With r2SCAN, we obtain for Sc$_2$PdZn (space group Fm-3m) a partial DOS of Sc 3d states at E$_F$ per eV and Sc atom of 0.67, a partial DOS of Pd 4d states at E$_F$ per eV and Pd atom of 0.17 and a partial DOS of Zn 3d states at E$_F$ per eV and Zn atom of 0.011.
Calculations on Cs$_2$Ca(CO$_3$)$_2$ (space group R-3m) with r2SCAN yield an energy offset between the first and second valence bands of 0.17 eV.
Calculations on SrAl2O(BO3)2 (space group R-3c) with r2SCAN yield a bulk/shear modulus ratio of 3.05, a v$_l$ of 7.38 km s⁻¹, a transverse acoustic velocity of 3.52 km s⁻¹, a Debye velocity of 3.96 km s⁻¹, a θ$_D$ of 490 K and a minimum lattice thermal conductivity of 1.4 W/(m·K).
With r2SCAN, we obtain for PuOSe (space group P4/nmm) a nearest-neighbour Pu–O distance of 2.33 Å and a nearest-neighbour Pu–Se distance of 3.04 Å.